Calculated properties

| Crystal | Space group | Functional | Formation energy [eV/atom] |
|---|---|---|---|
| Hf₃PtN | Pnma | r²SCAN | -1.32 |
| Ni4Sn | Imma | r²SCAN | -0.04 |
| Pt₂PdSi | Cmcm | r²SCAN | -0.58 |
| Mo₃Te₄ | R3̄ | r²SCAN | -0.30 |
| Na₂AuAs | Cmcm | rev-vdW-DF2 | -0.49 |
| SrGaSn | P6₃/mmc | r²SCAN | -0.64 |
| Ac5Rh2O12 | C2/m | r²SCAN | -2.74 |
| CuMnPO₄ | Cmcm | r2SCAN+U | -2.03 |
| MgNi₃Si₂ | P6₃/mmc | GGA-PBEsol | -0.55 |
| W₃CoB₃ | Cmcm | r²SCAN | -0.42 |
| ZnBe₃Se₄ | I4̄2m | r²SCAN | -0.90 |
| YZnGe | P6₃/mmc | rev-vdW-DF2 | -0.73 |
| ScTi₂Pb | Cmcm | r²SCAN | -0.33 |
| Ca₃Pd₂Ga₂ | Pbcm | GGA-PBEsol | -0.71 |
| SnN₂ | Pa3̄ | r2SCAN+rVV10 | 0.24 |
| NdCd12 | I4/mmm | r²SCAN | -0.15 |
| CaNi₄O₈ | R3̄m | r²SCAN | -1.39 |
| BeGeP2 | I-42d | r²SCAN | -0.34 |
| BaMg3GeN4 | P-1 | r²SCAN | -0.87 |
| ScHf₄N₅ | I4/m | r²SCAN | -1.99 |
| Hf₂Te₃ | R3̄ | r2SCAN+rVV10 | -0.91 |
| In₂Ga₄O₉ | P3̄c1 | r2SCAN+rVV10 | -2.03 |
| Cs₃LaBi₂O₆ | P3̄m1 | r2SCAN+rVV10 | -2.01 |
| Nd₅AlSe₄ | I4/m | r2SCAN+rVV10 | -1.80 |